First-principles data

When a vanadium atom occupying a sulfur lattice site in PdSO4 in C2/c, monoclinic (substitution level 1/8) is calculated with DSH, the calculated largest energy gap near the Fermi level is 2.383 eV, the calculated energy separation between the highest filled and lowest empty states is 2.297 eV, the total magnetization of the cell is 1 μ_B and the maximum local spin moment is 0.461 μ_B.

We ran PBEsol on a film, in (010) orientation, of La6Ag5Al intermetallic (≈8-Å-thick layer, film plane {110} in the underlying cubic frame, outermost Ag exchanged for Au) and found that its WF is 2.99 eV.

We ran PBEsol on the (11-20) surface of In3Ga2As2Sb3 in R3m, rhombohedral (film thickness 6.6 Å) and found that its EA is 4.57 eV.

When a neutral zinc-on-lanthanum antisite defect (Zn_La) in LaCu2Zn2 intermetallic in I4/mmm, tetragonal (25-atom supercell, referenced to the pure elements) is calculated with HSE06 (remark: doubtful: it includes the strain energy of another functional's geometry), the defect formation enthalpy ΔHf is 2.07 eV.

We ran PBEsol on Ba2AuN (barium gold nitride) in R3m, rhombohedral (remark: doubtful) and found that its average electron effective mass is 0.24 m_0.

We ran rSCAN on ordered MgS0.8Se0.2 in I4/mmm, tetragonal and found that its calculated VBM–CBM gap is 3.15 eV.

We ran PBEsol on a titanium atom occupying a zirconium lattice site (Ti_Zr) in ordered Hf0.5Zr0.5B2 in P6/mmm, hexagonal (substitution level 1/4) and found that its substitution energy is 0.28 eV.

We ran r²SCAN on a neutral gold monovacancy (V_Au) (site 3 of 3) in NiAu5Cu6 intermetallic in Cmmm, orthorhombic (36-atom host supercell) and found that its density of states N(E) averaged over approximately EF ± 0.4 eV is 0.346 states/eV per atom.

When the (100) surface of TaW4Mo4 intermetallic in I4/mmm, tetragonal (film thickness 14.2 Å) is calculated with HSE12s, the WF is 4.09 eV.

We ran PBEsol on MgRh6Si4 (magnesium rhodium silicide) in P-6m2, hexagonal and found that its density of states N(E) averaged over approximately EF ± 0.4 eV is 0.384 states/eV per atom.

We ran MACE-MPA-0 (machine-learned potential) on BaSrRu2Ir2O12 in C2 and found that its compression modulus is 82 GPa.

We ran PET-OMat-S (machine-learned potential) on TiAuAl in P-6m2 and found that its polycrystalline shear modulus in the Voigt-Reuss-Hill approximation is 58.21 GPa, its Hill-averaged Young's modulus is 150.8 GPa, its C11 is 235.2 GPa, its C12 is 106.0 GPa, its C13 is 74.75 GPa and its C33 is 157.0 GPa.